## Sb2S3, two-dimensional structure
DFT-PBE results
VBM depth below vacuum: 5.5 eV